## interstitial N atom beneath the Cu(100) surface, N: 1.7 at./nm², strongest-binding site ≤ 2.15 Å deep
rev-vdW-DF2 results
remark: this method missed its lab check on pure metals
E_abs(N) vs. NH₃(g) − 3/2 H₂(g) (exothermic if < 0): 3.05 eV
energy difference ΔE with respect to N at the surface adsorption site: 1.72 eV

## subsurface interstitial F in stepped Mo(321), F in its lowest-energy position at 2.15–4.3 Å depth, 1.8 atoms nm⁻²
r²SCAN+rVV10 on rescaled rev-vdW-DF2 geometries results
remark: the same calculation in rev-vdW-DF2 missed its lab check on pure metals
F absorption energy relative to gas-phase HF − ½ H₂ (negative = exothermic): 3.95 eV
energy difference ΔE with respect to F at the surface adsorption site: 6.13 eV

## interstitial Cl atom beneath the Ir(111) surface, Cl in its lowest-energy position at 2.15–4.3 Å depth, 1.7 atoms nm⁻²
rev-vdW-DF2 results
remark: this method missed its lab check on pure metals; a whole plane shifted sideways, so it may depend on the slab's size; metastable, as a structure with a displaced host atom lies over 1 eV lower
Cl absorption energy relative to gas-phase HCl − ½ H₂ (negative = exothermic): 8.15 eV
energy difference ΔE with respect to Cl at the surface adsorption site: 9.08 eV

## interstitial H atom beneath the Pd(100) surface, H: 1.6 at./nm², strongest-binding site ≤ 2.15 Å deep
RPBE on rescaled rev-vdW-DF2 geometries results
remark: the same calculation in rev-vdW-DF2 missed its lab check on pure metals
hydrogen absorption energy E_abs referenced to gas-phase 1/2 H₂ (negative values are exothermic): -0.03 eV
energy difference ΔE with respect to H at the surface adsorption site: 0.28 eV